Simulation summary

formula  space group  system  functional  remark  surface formation energy [J/m2]
Pt-Pd compound PtPd3  No. 139  (100) slab, 7.8 Å film  PET-OMAD-S (machine-learned potential)  -  1.86
Fe-Ir-Zn compound Fe2Ir3Zn  No. 123  (101) slab, 7.8 Å film  MACE-MPA-0 (machine-learned potential)  -  2.22
palladium telluride PdTe5  No. 10  (100) slab, 5.1 Å film  GGA-PBEsol  -  0.34
HfZr2TiO8  Imm2  (100) surface, 10.1 Å film  HSE  doubtful: it includes the strain energy of another functional's geometry  1.03